Calculations on O vacancy in the vicinity of the a-SiO$_2$/a-Al$_2$O$_3$ interface (3.7 Å into the amorphous Al2O3 from interface 1, at a site bonded to 3 Al) with TASK (remark: one site in one model; a metastable level in HSE06; the same calculation in HSE06 missed its lab check) yield a (+1/0) charge transition level above the VBM of amorphous Al$_2$O$_3$ of 2.15 eV.